Calculated properties

Sm10Au3As8O10 in I4/m, tetragonal by r2SCAN -> states at the Fermi level 0.050 per eV per atom
La6Ge2SiSe3 in C2/m by r2SCAN+rVV10 -> states at the Fermi level 0.16 per eV per atom
NbPd2Se3 in P21/m, monoclinic by r2SCAN+rVV10 -> states at the Fermi level 0.56 per eV per atom
SrHfAs2 in R-3m by r2SCAN -> states at the Fermi level 0.098 per eV per atom
Cs2NaNiBr6 in P-3m1 by r2SCAN+U+rVV10 -> states at the Fermi level 0.24 per eV per atom
MoGaAl4 in P6322, hexagonal by r2SCAN -> states at the Fermi level 0.15 per eV per atom
Ni3Cu2Ge in Cmmm, orthorhombic by r2SCAN -> states at the Fermi level 0.36 per eV per atom
Y4GeSbSe2 in P2/m, monoclinic by r2SCAN+rVV10 -> states at the Fermi level 0.23 per eV per atom
Ba4Cu3Au in Pmm2, orthorhombic by r2SCAN -> states at the Fermi level 0.71 per eV per atom
BaPdPt in Imma, orthorhombic by r2SCAN -> states at the Fermi level 0.24 per eV per atom
Ti5V7 in P-3m1, trigonal by r2SCAN -> states at the Fermi level 1.34 per eV per atom
Cu2Ag7 in I4/mmm, tetragonal by r2SCAN -> states at the Fermi level 0.27 per eV per atom
LaMnFeGe2 in I-4m2, tetragonal by r2SCAN -> states at the Fermi level 0.20 per eV per atom
Y2Ni2Ir in C2/c, monoclinic by r2SCAN -> states at the Fermi level 0.62 per eV per atom
PtZnGa in P4/nmm by r2SCAN -> states at the Fermi level 0.37 per eV per atom
LaPdCu2Ga2 in Cmmm by r2SCAN -> states at the Fermi level 0.53 per eV per atom
LuPt2Be in Cmcm, orthorhombic by r2SCAN -> states at the Fermi level 0.29 per eV per atom
La6IrP2S3 in C2/m, monoclinic by r2SCAN+rVV10 -> states at the Fermi level 0.46 per eV per atom
Ca3Au3In in C2/m, monoclinic by r2SCAN -> states at the Fermi level 0.50 per eV per atom
Au5Sn2Ge2 in C2/m, monoclinic by r2SCAN -> states at the Fermi level 0.32 per eV per atom
CaPd2P2 in I4/mmm by r2SCAN -> states at the Fermi level 0.35 per eV per atom
Pd5Pt6Ga in Immm, orthorhombic by r2SCAN -> states at the Fermi level 1.23 per eV per atom
AgNiTe in F-43m by r2SCAN -> states at the Fermi level 0.58 per eV per atom
Mg2Ni3Ir in R-3m by r2SCAN -> states at the Fermi level 0.75 per eV per atom